| Compound | Space group | Case | Functional | Density of electronic states g(E) within roughly 0.4 eV on either side of the Fermi level [states/eV per atom] |
|---|---|---|---|---|
| Hf2GeNbO8 | Amm2 | on the lattice of Hf2ZrNbO8 | revTPSS | 0.106 |